We ran DFT-r2SCAN on a (10$\bar{1}$1)-oriented surface of CaIn$_{2}$P$_{2}$ [P6$_{3}$/mmc] (top layer a half layer of CaIn$_{2}$, then In) and found that its work function is 3.3 eV.
When the (30-1) surface of YSc3O6 [P21/m] (ending in 2 O over O, from the bulk band edges) is calculated with DFT-r2SCAN, the electron affinity is 3.5 eV.
When a (10$\bar{1}$1)-oriented surface of CoNi$_{4}$ [R$\bar{3}$m] (top layer Ni, then Ni and Co) is calculated with DFT-r2SCAN, the moment within spheres of topmost atoms (Ni) is 0.86 μB and the moment within spheres of topmost atoms (Co) is 2.05 μB.
We ran DFT-r2SCAN on a (11$\bar{2}$0)-oriented surface of Ba$_{3}$LaInO$_{6}$ [R$\bar{3}$c] (top layer 2 Ba, then 2 O, from the bulk band edges) and found that its ionization energy is 3.8 eV.